Computed values

amorphous P13Te76Se11 (at.%)
functional: r²SCAN+rVV10
remark: a learned potential made the glass
harmonic cV at 100 K: 0.179 J/g·K
harmonic cV at 150 K: 0.200 J/g·K
harmonic cV at 200 K: 0.210 J/g·K
harmonic cV at 250 K: 0.215 J/g·K
harmonic cV at room temperature: 0.219 J/g·K
harmonic cV at 400 K: 0.222 J/g·K